Calculations on a surface Si atom (bonded to 3 Si, and to O of the adsorbate; 0.4 Å below the adsorbate-free surface's top heavy atom) beside intact adsorbed Si(OEt)4 on unpassivated silicon (100) in the p(2×2) tilted-dimer structure (at a coverage of 0.85/nm²) with HSE06 ΔSCF on r²SCAN+rVV10 geometries (remark: its lab check passed, but had no case like this; at best metastable, as a reacted form is lower) yield an E_B(Si 2p3/2) (adsorbate-free surface E_vac = 0, calibrated to one experimental line) of 105.37 eV and an E_B(Si 2p3/2) − E_B(substrate Si 2p3/2) of 1.08 eV.